Simulation summary

When the Te–Zn complex (Te_As–Zn_Ga) in CuAu-I ordered InGaAs2 (In and Ga in alternate (001) planes (the real alloy is mostly random), charge 0, atom: In with 3 As at 2.60 to 2.61 Å and 1 Te at 2.83 Å, 2.8 Å from the defect) is calculated with r2SCAN ΔSCF (remark: such values missed their lab check, which had only other elements; one k-point can split like atoms by about 0.3 eV), the In 3d core-level binding energy shift from the defect-free crystal is 0.20 eV, the initial-state component of the indium 3d XPS chemical shift, referenced to the defect-free host is 0.20 eV and the screening contribution to the In 3d binding-energy shift with respect to the pristine crystal is 0.00 eV.